compound; system; method; remark; ¹⁷O NMR quadrupolar coupling parameter C_Q [MHz]
InGaZnO4 in the amorphous state; "O atom (bonded to 1 In and 2 Ga; 3.66 Å from the defect) at an O vacancy (charge 0; the missing O was bonded to 1 In, 2 Ga and 1 Zn; nearest metals In at 1.6 Å, Zn at 2.0 Å, Ga at 2.3 Å, Ga at 2.5 Å and Ga at 2.8 Å)"; LAK on r2SCAN geometries; "such values missed their lab check; a learned potential made the glass"; 4.58